Within r2SCAN+rVV10, monoclinic NbTe4W (Cm) is found to have an electrons per atom (filled shells, Nb 4d) of 4.4, a band centre from the Fermi level (filled shells, Nb 4d) of -2.27 eV, an electrons per atom (filled shells, W 5d) of 5.1, a band centre from the Fermi level (filled shells, W 5d) of -2.44 eV, an electrons per atom (filled shells, Te 5s) of 1.8 and a band centre from the Fermi level (filled shells, Te 5s) of -11.32 eV.

Within r²SCAN, Cu3(PO4)2 (P21/c) is found to have an energy above hull of 34 meV/atom, a cohesive energy of 4.80 eV/atom and a density of 4.61 g/cm³.

Within GW (G0W0@r2SCAN), perovskite CaZrS3 (Pnma) is found to have a computed band gap of 2.29 eV.

Cs2SrCu2H6 (R-3m) was studied in r²SCAN, where its electron density of states mass equals 2.1 m_e, its effective density of conduction states at 300 K equals 7.7e+19 per cm³, its distance to the next conduction band equals 0.93 eV, its hole mass equals 6.5 m_e, its hole density of states mass equals 19 m_e and its effective density of valence states at 300 K equals 2e+21 per cm³.

Within r2SCAN+U, monoclinic CrFe4LiO8 (C2/m) is found to have an electron effective mass of 2.40 m_e.

monoclinic AuCs4ORb2 (Cm) was studied in r²SCAN, where its electrons per atom (filled shells, O 2p) equals 5.4 and its band centre from the Fermi level (filled shells, O 2p) equals -1.71 eV.

rhombohedral Ca6MgSr (R-3m) was studied in r²SCAN, where its mean Bader basin volume (Sr) equals 30.8 Å³, its mean Bader basin volume (Ca) equals 39.8 Å³ and its mean Bader basin volume (Mg) equals 68.7 Å³.

Within r²SCAN, MnNi2Ir (P4/mmm) is found to have a site moments (Mn) of 3.44 μB, a site moments (Ni) of 0.57 μB and a site moments (Ir) of 0.22 μB.

trigonal Ba3H12Rh2 (P-3m1) was studied in r²SCAN, where its electron mass (in the ab plane) equals 1.0 m_e and its electron mass (along c) equals 1.1 m_e.

ZrTi2Co9 (R-3m) was studied in r²SCAN, where its mean Bader basin volume (Zr) equals 13.6 Å³, its mean Bader basin volume (Ti) equals 10.4 Å³ and its mean Bader basin volume (Co) equals 12.9 Å³.

monoclinic Cl5IrY4 (C2/m) was studied in r2SCAN+rVV10, where its site moments (Ir) equals -0.04 μB.

Within r2SCAN+rVV10, C14H9BrN2O2 (P21) is found to have an electron mass (along b) of 11 m_e and an electron mass (at 19° from c) of 16 m_e.

Na2ZnGeO4 (Pc) was studied in r²SCAN, where its mean Bader charge (Na) equals 0.87 e, its mean Bader charge (Zn) equals 1.31 e, its mean Bader charge (Ge) equals 2.42 e and its mean Bader charge (O) equals -1.37 e.

Within r²SCAN, rhombohedral Ag2Ca4Rh (R-3m) is found to have a field gradient Vzz (Rh) of 1.05 ×10²¹ V/m², a field gradient's asymmetry (Rh) of 0.00, a field gradient Vzz (Ag) of -2.02 ×10²¹ V/m² and a field gradient's asymmetry (Ag) of 0.00.

Within r2SCAN+rVV10, monoclinic F8In2Mg3 (C2/m) is found to have a gap slope with pressure of -220 meV/GPa, a computed gap slope with log volume of 3.84 eV, a computed least direct gap slope with log volume of 2.66 eV and a hydrostatic bulk modulus of 17.5 GPa.

Within r²SCAN, tetragonal CuSnV2 (P4/mmm) is found to have a quadrupole coupling size (Cu) of 26.5 MHz, a highest NQR line (Cu) of 13.3 MHz, a field gradient Vzz (Sn) of -11.0 ×10²¹ V/m² and a field gradient's asymmetry (Sn) of 0.00.

monoclinic NbNi3O16P4 (Pm) was studied in r2SCAN+U, where its plasma frequency equals 0.29 eV, its rms Fermi velocity equals 0.80 ×10⁵ m/s, its resistivity times mean free path equals 538 ×10⁻¹⁶ Ω m², its lowest plasma frequency equals 0.06 eV, its highest plasma frequency equals 0.35 eV and its resistivity times mean free path along best axis equals 339 ×10⁻¹⁶ Ω m².

Sr2YCu2CoO7 (Ima2) was studied in r2SCAN+U, where its electrons per atom (filled shells, O 2p) equals 5.2 and its band centre from the valence band top (filled shells, O 2p) equals -3.15 eV.

AlCrO4 (Cmmm) was studied in r2SCAN+U, where its mean Bader charge (Al) equals 2.59 e, its mean Bader charge (Cr) equals 2.23 e and its mean Bader charge (O) equals -1.21 e.

Within r²SCAN, LiGaOS (Pmc21) is found to have a formation energy of -1.67 eV/atom.

Within r²SCAN, monoclinic ordered PbZr0.625Ti0.375O3 (Pm) is found to have a hole mass (along b) of 0.44 m_e, a hole mass (at 4° from a) of 0.88 m_e and a hole mass (at 4° from the normal to the ab plane) of 1.1 m_e.

Within r²SCAN, orthorhombic LiO3RbTi (Cmcm) is found to have a nearest neighbours (Ti–O) of 1.75 Å, a nearest neighbours (Li–O) of 2.10 Å and a nearest neighbours (Rb–O) of 2.78 Å.

rhombohedral Hf2NiV3 (R-3m) was studied in r²SCAN, where its shear modulus equals 69.4 GPa, its Young's modulus equals 183 GPa, its Poisson ratio equals 0.32, its density equals 10.1 g/cm³, its hydrostatic bulk modulus equals 167 GPa and its universal anisotropy index equals 0.11.

Within r²SCAN, ZnBe2F6 (C2/c) is found to have a quadrupole coupling size (Be) of 0.232 MHz and a highest NQR line (Be) of 0.126 MHz.